Calculated properties

| Compound | Symmetry | System | Functional | Result |
|---|---|---|---|---|
| Pt4Co4Ge | I4/mmm, no. 139 | - | PBEsol+DMFT | largest local d moment surviving at long times in the paramagnet 1.035 μ_B; largest unscreened (instantaneous) d-shell local moment 1.688 μ_B; ratio of the quasiparticle effective mass to the band mass 2.543 |
| CoFe2Ni5 | Cmmm | - | PBEsol+DMFT | largest local d moment surviving at long times in the paramagnet 2.355 μ_B; largest unscreened (instantaneous) d-shell local moment 2.645 μ_B |
| Heusler TiRu2Ga | Fm-3m, no. 225 | - | PBEsol+DMFT | largest local d moment surviving at long times in the paramagnet 0.112 μ_B; largest unscreened (instantaneous) d-shell local moment 1.510 μ_B; ratio of the quasiparticle effective mass to the band mass 1.155 |
| La2MnCo3P4 | P-4m2 | on the lattice of La2MnIr3P4 | PBEsol+DMFT | largest local d moment surviving at long times in the paramagnet 2.982 μ_B; largest unscreened (instantaneous) d-shell local moment 3.269 μ_B |